{"formula": "a-InGaZnO4 at a low density of 5.53 g/cm³", "case": "Zn atom (bonded to 4 O; 3.53 Å from the defect) at an O vacancy holding two H (charge 0; as two H on metals; the missing O was bonded to 2 In and 1 Zn; nearest metals In at 2.0 Å, Zn at 2.1 Å, In at 2.1 Å, Zn at 3.6 Å and Zn at 3.6 Å)", "xc": "HSE06 on r²SCAN geometries", "remark": "such values missed their lab check; a learned potential made the glass", "⁶⁷Zn C_Q [MHz]": 36.5}